Simulation summary

According to CAM-B3LYP, Ge4SO7 (space group R3) has a threshold energy for strong absorption (10 per micrometer) of 4.639 eV, a power reflection coefficient at 589 nm of 13.62 %, a n at 589 nm of 2.170, an optical extinction coefficient at a wavelength of 589 nm of 0.000, a n at 193 nm of 2.459 and an optical extinction coefficient at a wavelength of 193 nm of 0.516.

According to r2SCAN, HfAg2Rb2O4 (space group C222) has a m_h* (harmonic average over directions) of 1.497 m₀.

At the r2SCAN level, AgPbAsS4 (space group I-4) shows a m_h* (harmonic average over directions) of 0.736 m₀.

At the HSE06 level, Co5Pt6 (space group Immm) (remark: doubtful: it relaxed to a cell whose proportions differ from the given one's by over 8%) shows a volume of 14.7 Å^3/atom.